Within DFT-HSE06, Pd7Sn (Fm-3m) (remark: without LO-TO splitting) is found to have a highest zone-center phonon frequency of 221 cm-1.